Simulation summary

Q: What does AMSET (on r2SCAN's bands) give for Li3AuZnAlAs3 (C2221) (wavelength: 780, thickness: 2500, diameter: 30, bias: 5, gap: HSE06, bands: semilocal)?
A: The photodiode electron mobility μ_n is 1032.6 cm2/V·s and the μ_h (photodiode) is 129.8 cm2/V·s.

Task: estimate the r2SCAN meta-GGA result for ZnMgSbI (P-3m1).
Answer: bulk modulus B_0 20 GPa

Q: What does r2SCAN+rVV10 give for Ca7SrSb8S16F8 (P1)?
A: The formation energy is -1.95 eV/atom.

Task: estimate the HSE06, on the structure from r2SCAN, of the electrons alone, at long wavelengths result for Mn2MgCaO4 (Pmn21).
Answer: RI 1.846 and optical anisotropy Δn 0.035

Q: What does r2SCAN+rVV10 give for the (110) surface of alpha-NF3 (Pnma)?
A: The specific surface energy is 0.09 J/m2.

Task: estimate the r2SCAN meta-GGA result for Ti3VMoC5 (R3m).
Answer: net spin moment 0.00 μB/atom

Task: estimate the Boltzmann equation in r2SCAN+U result for Cr2MnNiO6 (R3) (temperature: 300).
Answer: mean phonon Γ/ω at room temperature (r2SCAN+U BTE) 0.60 % and proportion of κ_lat due to intermode phonon tunnelling at room temperature (Boltzmann transport, r²SCAN+U) 0.69 %

Task: estimate the r2SCAN+rVV10 with independent particles and HSE06's gap result for CdCsAs (P63/mmc).
Answer: spread of the absorption onset energy E_onset between polarisations 1.38 eV, independent-particle electronic dielectric constant 10.22, photovoltaic efficiency limit for an absorber thickness of 500 nm 16.8 % and linear absorption coefficient at a wavelength of 589 nm 16.62 per μm

Task: estimate the strained cells' stresses (r2SCAN+rVV10) result for AlLiGe6 (P-1) (temperature: 900, bands: hse06, carriers: holes, doping: 19).
Answer: longitudinal modulus used as AMSET input 134 GPa

Q: What does r2SCAN meta-GGA give for GaSiCN (P3m1)?
A: The high-frequency dielectric constant ε_∞ (r2SCAN) is 5.89.

Q: What does HSE06+D3 give for W5Te2Se2S6 (P-6)?
A: The calculated smallest direct band-gap energy E_g,dir is 1.05 eV, the calculated E_g (with SOC) is 0.84 eV, the crystallographic density D_x is 8.86 g cm⁻³ and the E_compound − E_competing phases is 29 meV atom⁻¹.

Task: estimate the Boltzmann equation in r2SCAN+U result for Cu2BaO2 (I41/amd) (temperature: 300).
Answer: Tr(κ_ph)/3 at room temperature from the phonon Boltzmann equation at the r2SCAN+U level 2.97 W/mK, lowest directional κ_L at room temperature (r2SCAN+U, phonon BTE) 2.49 W/mK, lattice thermal conductivity anisotropy κ_max/κ_min at room temperature (r2SCAN+U, BTE) 1.29, mean phonon Γ/ω at room temperature (r2SCAN+U BTE) 4.09 % and proportion of κ_lat due to intermode phonon tunnelling at room temperature (Boltzmann transport, r²SCAN+U) 9.56 %

Task: estimate the r2SCAN meta-GGA result for Ba3SiTe4Br2 (Cmc21).
Answer: formation energy -1.65 eV/atom

Q: What does r2SCAN+rVV10 give for BeCd2HgTe4 (I-42m)?
A: The net spin moment is 0.00 μB/atom.

Task: estimate the HSE06 with independent particles result for Be4Si11H21 (P-1) (wavelength: 589).
Answer: optical absorption coefficient at 589 nm (HSE06 bands) 0 per μm, HSE06 high-frequency dielectric constant in the independent-particle approximation 3.71 and HSE06 Abbe number 11.3

Q: What does HSE06 hybrid DFT give for MgBi2O2F4 (Pbca)?
A: The net spin moment is 0.00 μB/atom.

Task: estimate the r2SCAN+rVV10 result for SnS2 (tin disulfide) (Fd-3m).
Answer: volume per atom 23.2 Å³ per atom

Q: What does GGA-PBEsol give for InZr2C MAX phase?
A: The volume per atom is 17.9 Å³ per atom.

Task: estimate the r2SCAN meta-GGA result for AlHgSbTe (R3m).
Answer: volume per atom 32.1 Å³ per atom

Task: estimate the r2SCAN meta-GGA result for WTaGe (Ima2).
Answer: formation energy 0.01 eV/atom

Q: What does r2SCAN, of the electrons alone, at long wavelengths give for Pb4PoTe3 (Pm-3m)?
A: The optical anisotropy Δn is 0.000 and the RI is 5.122.

Task: estimate the r2SCAN+U result for Na3CaFe2P3O12 (C2/c).
Answer: bulk modulus B_0 88 GPa

Q: What does Boltzmann equation in r2SCAN give for Nb2BeSiO8 (I-4m2) (temperature: 300)?
A: The Tr(κ_L)/3 at room temperature from DFT (r2SCAN) and the Boltzmann transport equation is 10.13 W/mK, the lowest directional κ_L at room temperature (r2SCAN) is 8.50 W/mK, the max/min LTC anisotropy at room temperature (DFT-r2SCAN + BTE) is 1.30, the mean relative spectral width of the phonon modes at room temperature from Boltzmann transport theory at the r²SCAN level is 1.83 % and the fraction of the phonon thermal conductivity carried by interband tunneling at room temperature (r2SCAN BTE) is 5.40 %.

Task: estimate the PBE0 result for ZnLuRbF6 (Pnma).
Answer: calculated energy gap 8.08 eV

Task: estimate the r2SCAN meta-GGA result for La3Ni2B2N3 (I4/mmm).
Answer: shear modulus G 72 GPa and modulus of elasticity 187 GPa

Task: estimate the PBEsol, with HSE06's band energies result for rock-salt strontium telluride (carriers: holes).
Answer: hole mobility along the highest-mobility axis (full matrix elements) 44 cm2/V·s, product of the hole mobility and the 3/2 power of the relative DOS effective mass 30 cm2/V·s, hole transport relaxation time τ_h 14 fs, magnitude of the Seebeck coefficient at a hole concentration of 10¹⁸ cm⁻³ in that model 440 uV/K, acoustic-phonon share of the inverse hole mobility 1/μ_h (nearest 5%) 0.00 % and hole DOS effective mass from the HSE06 band structure 0.77 m₀

Q: What does r2SCAN meta-GGA give for LiZrCoSi (F-43m)?
A: The calculated energy gap is 1.38 eV.

Q: What does r2SCAN meta-GGA give for a (001)-oriented surface of epsilon-SnAg3 (another cut of the same face)?
A: The E_vac − E_F is 4.30 eV.

Task: estimate the r2SCAN+rVV10 result for CsGeCl3 (P21/c).
Answer: bulk modulus B_0 11 GPa

Q: What does r2SCAN+rVV10 give for GeSiH3 (P-3)?
A: The crystallographic density D_x is 2.58 g cm⁻³ and the E_coh per atom is 3.13 eV/atom.

Task: estimate the r2SCAN+rVV10 result for ordered BiBr2.5Cl0.5 (Pm).
Answer: net spin moment 0.00 μB/atom

Q: What does r2SCAN+rVV10 give for AuS (gold monosulfide) (I41/a)?
A: The shear modulus G is 24 GPa and the modulus of elasticity is 65 GPa.